We ran DFT (LDA) on the (010) face of Ag3O4 (silver(II,III) oxide) [P2_1/c, monoclinic] (4.6 Å thick) (remark: doubtful: it includes the strain energy of another functional's geometry) and found that its γ_surf is 1.25 J m⁻². When strontium substituting for yttrium (next to 2 Al, 10 Y and 1 Zn) in Y8ZnAl2 [P-1, triclinic] (1 out of 24) is calculated with DFT (r2SCAN), the D(E) averaged from about 0.4 eV below to about 0.4 eV above EF is 0.960 states/eV per atom. We ran DFT (r2SCAN) on zinc substituting for magnesium (next to 3 Se and 1 Te) in Mg2Cd4Se3Te3 [Cm, monoclinic] (1 out of 6) and found that its substitutional energy is 1.43 eV. We ran r2SCAN+SOC on AgAu3Cu2Ga4 [Amm2, orthorhombic] (remark: doubtful: it includes the strain energy of another functional's geometry) and found that its energy of mixing ΔE_mix (reference states: Ag2CuGa2 and Au2CuGa2, both in space group I4mm) is -4.388 meV atom⁻¹.